First-principles data

According to HSE06, the (001) surface of Sr2Sn in Pnma (5.0 Å film) has a calculated bandgap energy of 0.19 eV.